Simulation summary

formula & theory & remark & dissociation energy D_0 [eV] \\
\hline
loss of OH⁺ from gaseous Y(OH)2⁺ to leave neutral Y(OH) & ωB97M-V//ωB97X-D3(BJ) & not checked against measurements & 12.24 \\